{"compound": "gas-phase dissociative electron attachment e⁻ + ZrCp2Me → ZrCpMe + Cp⁻", "method": "B2GP-PLYP-D3(BJ)//ωB97X-D3(BJ)", "remark": "not checked against measurements", "0 K thermochemical threshold energy [eV]": 3.04}
{"compound": "Br-loss channel forming ZrCl⁻ in DEA to gaseous ZrClBr", "method": "B2GP-PLYP-D3(BJ)//ωB97X-D3(BJ)", "remark": "not checked against measurements; spin-contaminated", "0 K thermochemical threshold energy [eV]": 3.75}
{"compound": "ionizing electron–YCl₃(C₂H₄) collision in the gas phase that yields the YCl₃ cation, a neutral C₂H₄ fragment and 2 free electrons", "method": "PBE0-D3(BJ)//ωB97X-D3(BJ)", "remark": "not checked against measurements", "0 K thermochemical threshold energy [eV]": 11.20}
{"compound": "the gas-phase dissociative electron attachment e⁻ + Ru(PF3)2 → Ru(PF3) + PF3⁻", "method": "PBE0-D3(BJ)//ωB97X-D3(BJ)", "remark": "not checked against measurements; a ground state's spin is unsure", "0 K thermochemical threshold energy [eV]": 1.93}
{"compound": "EI fragmentation RuO(OH)₂ + e⁻ → [OH]⁺ + RuO(OH) + 2e⁻ (gas phase)", "method": "r2SCAN-D4//ωB97X-D3(BJ)", "remark": "not checked against measurements; a ground state's spin is unsure", "0 K thermochemical threshold energy [eV]": 16.79}
{"compound": "H-loss channel forming Rh(CO)⁻ in DEA to gaseous RhH(CO)", "method": "PBE0-D3(BJ)//ωB97X-D3(BJ)", "remark": "not checked against measurements", "0 K thermochemical threshold energy [eV]": 1.53}
{"compound": "the gas-phase dissociative electron attachment e⁻ + VH2 → VH⁻ + H", "method": "r2SCAN-D4//ωB97X-D3(BJ)", "remark": "not checked against measurements", "0 K thermochemical threshold energy [eV]": 1.96}
{"compound": "O-loss channel forming MoHCl⁻ in DEA to gaseous Mo(O)HCl", "method": "ωB97M-V//ωB97X-D3(BJ)", "remark": "not checked against measurements", "0 K thermochemical threshold energy [eV]": 4.77}
{"compound": "gas-phase EI fragmentation pathway PbF₃ + e⁻ → PbF₂ + F⁺ + 2e⁻", "method": "r2SCAN-D4//ωB97X-D3(BJ)", "remark": "not checked against measurements", "0 K thermochemical threshold energy [eV]": 19.24}
{"compound": "the gas-phase ion-pair formation e⁻ + CoOF2 → CoF2⁺ + O⁻ + e⁻", "method": "PBE0-D3(BJ)//ωB97X-D3(BJ)", "remark": "not checked against measurements", "0 K thermochemical threshold energy [eV]": 11.33}
{"compound": "electron-impact fragmentation of RhOI₂ gas into the cation RhOI⁺ and the atomic anion I⁻", "method": "B2GP-PLYP-D3(BJ)//ωB97X-D3(BJ)", "remark": "not checked against measurements; a ground state's spin is unsure", "0 K thermochemical threshold energy [eV]": 8.54}
{"compound": "ionizing electron–AlCl(OH) collision in the gas phase that yields the AlCl cation, a neutral OH fragment and 2 free electrons", "method": "CCSD(T)//ωB97X-D3(BJ)", "remark": "not checked against measurements", "0 K thermochemical threshold energy [eV]": 12.65}
{"compound": "formation of the ZrCl₃⁺/SiCl₃⁻ ion pair in electron collisions with free Zr(SiCl₃)Cl₃ molecules", "method": "PBE0-D3(BJ)//ωB97X-D3(BJ)", "remark": "not checked against measurements", "0 K thermochemical threshold energy [eV]": 7.44}
{"compound": "electron-impact fragmentation of SiCl₂I gas into the cation SiCl₂⁺ and the atomic anion I⁻", "method": "PBE0-D3(BJ)//ωB97X-D3(BJ)", "remark": "not checked against measurements", "0 K thermochemical threshold energy [eV]": 8.11}
{"compound": "electron-impact fragmentation of InCl₂(AsH₃) gas into the cation InCl(AsH₃)⁺ and the atomic anion Cl⁻", "method": "PBE0-D3(BJ)//ωB97X-D3(BJ)", "remark": "not checked against measurements", "0 K thermochemical threshold energy [eV]": 6.84}
{"compound": "dissociative ionization of gaseous BaI by electron impact to give Ba + I⁺ + 2 e⁻", "method": "CCSD(T)//ωB97X-D3(BJ)", "remark": "not checked against measurements; the neutral has a lower form", "0 K thermochemical threshold energy [eV]": 13.35}